Computed values

- rhombohedral NaLaO2 (space group R3m, no. 160): PBEsol electron effective mass m* 0.47 m_0
- RbKCaSnO4 (space group P2/m): r2SCAN+D3(BJ) electron effective mass m* 0.35 m_0
- rhombohedral AuCoS2 (space group R-3m, no. 166): HSE06 electron effective mass m* 0.53 m_0
- NbRhGe (space group F-43m): PBEsol electron effective mass m* 0.20 m_0
- orthorhombic Pd3MgO6 (space group Cmmm, no. 65): r2SCAN+rVV10 electron effective mass m* 1.37 m_0
- cubic RbLuRuH6 (space group F-43m, no. 216): r2SCAN+D3(BJ)-ATM electron effective mass m* 0.80 m_0
- monoclinic ordered Ga0.2Al0.8Sb (space group Cm, no. 8): PBEsol electron effective mass m* 0.19 m_0
- monoclinic ordered Zr0.5Ti0.5Te2Br2 (space group C2, no. 5): BEEF-vdW electron effective mass m* 0.76 m_0
- rhombohedral CsSnP (space group R3m, no. 160): HSE06 (remark: doubtful) electron effective mass m* 0.15 m_0
- trigonal InAl5P4As2 (space group P3m1, no. 156): r2SCAN electron effective mass m* 0.33 m_0
- tetragonal CsCaH2F (space group P4/mmm, no. 123): SOGGA electron effective mass m* 0.42 m_0
- GaInAl2O6 (space group P-3m1): r2SCAN+rVV10 electron effective mass m* 0.30 m_0
- tetragonal Lu2VAsO8 (space group I-4m2, no. 119): LDA+U electron effective mass m* 2.11 m_0
- tetragonal ordered Sn0.75Si0.25S2 (space group P-4, no. 81): r2SCAN electron effective mass m* 0.45 m_0
- MgAg2SnSe3Te (space group Cm): mTASK electron effective mass m* 0.20 m_0
- rhombohedral Li4HgP2 (space group R-3m, no. 166): GAM electron effective mass m* 0.52 m_0
- monoclinic RbKAgAs (space group P21/m, no. 11): LDA electron effective mass m* 0.35 m_0
- ZnN2F2 (space group C2/m): HSE06+D3(BJ) electron effective mass m* 0.76 m_0
- GeSbO2I (space group I4mm): WC electron effective mass m* 0.24 m_0
- rhombohedral CsAuBr6 (space group R-3, no. 148): r2SCAN+D3(BJ)-ATM (remark: doubtful) electron effective mass m* 1.56 m_0
- Cs4RbCuO2Te (space group P4/mmm): PBEsol electron effective mass m* 0.44 m_0
- rhombohedral PbBi2O4 (space group R-3m, no. 166): r2SCAN+rVV10 electron effective mass m* 1.07 m_0
- SrSiN2 (space group I-42d): r2SCAN electron effective mass m* 1.07 m_0
- orthorhombic ordered Ga0.2Al0.8P (space group Imm2, no. 44): r2SCAN (remark: doubtful) electron effective mass m* 0.33 m_0
- hexagonal YTeH (space group P63/mmc, no. 194): TASK electron effective mass m* 0.37 m_0
- K2CdGeSe4 (space group I-4): r2SCAN electron effective mass m* 0.31 m_0
- OsSi4Sb4 (space group P1): PBEsol (remark: doubtful) electron effective mass m* 0.23 m_0
- orthorhombic Na2PbGeTe2Se2 (space group Fmm2, no. 42): PBEsol electron effective mass m* 0.48 m_0
- tetragonal BaIn2O4 (space group I41/amd, no. 141): HSE06 electron effective mass m* 0.32 m_0
- tetragonal CdAl2GeN4 (space group I-42m, no. 121): PBEsol electron effective mass m* 0.23 m_0
- In3GaAl2N6 (space group P3m1): optPBE-vdW electron effective mass m* 0.10 m_0
- rhombohedral LiScAlBiO6 (space group R3, no. 146): r2SCAN electron effective mass m* 0.48 m_0